First-principles data

Compound & Symmetry & System & Theory & Remark & Result \\
\hline
Rb₃RhF₆ & P-1 & neutral rubidium vacancy (7-fold site), pure-element reservoirs, 30-atom supercell & SevenNet-l3i5+D3(BJ) (machine-learned potential) & - & E_f 3.37 eV \\
Co₄Zn & I4/m & - & EV93 & - & net spin moment 1.27 μ_B/atom \\
RuB₂ (ruthenium diboride) & - & (110) slab, about 7 Å thick, with carbon in place of the outermost boron & GGA-PBEsol & - & mean nearest-neighbour (NN) spacing 1.833 Å; vertical height h between the lowest and highest atoms 5.531 Å; first-neighbor distance from a substitutional site to the film's host atoms 1.651 Å \\
Mg3CdSe4 & P-43m & P substituting for Se, 1 in 16 & GGA-PBEsol & - & ΔE_sub 2.86 eV \\
Na3LaCl6 & R-3 & - & SevenNet-0+D3(BJ) (machine-learned potential) & - & elastic constant C44 10.73 GPa; νH 0.315; polycrystalline longitudinal sound velocity 3.580 km s⁻¹; speed of sound (shear waves, polycrystal) 1.860 km s⁻¹; θD^el 204.8 K \\
TiVO₄ & I4₁md & (100)-oriented surface, film 9.7 angstroms in thickness & HISS & doubtful & conduction band minimum below the vacuum level 5.01 eV \\
HfIr₆Si₄ & P-6m2 & neutral silicon vacancy (6-fold site), 33-site supercell & GGA-PBEsol & - & density of states within about 0.4 eV of the Fermi energy 0.388 states/eV per atom \\
Ru4Cu3O12 & Im-3 & - & HSE & - & density of states within about 0.4 eV of the Fermi energy 0.241 states/eV per atom \\
Ti₃CoAl₈ & P2/m & neutral aluminum vacancy (site 3 of 5), pure-element reservoirs, 24-atom supercell & GGA-PBEsol & - & E_f 1.99 eV \\
Mg₄ZnSTe₂Se₂ & P1 & - & PBEsol+D3(BJ) & - & CBM effective mass 0.17 m_0 \\
LiCeSn₂ & Cmcm & (001)-oriented surface, film 6.8 angstroms in thickness & GGA-PBEsol & - & E_surf 0.80 J/m² \\
AgSb₂Te₄ & R-3m & nanosheet, 2-layer-thick film & TM & - & work function Φ 4.78 eV \\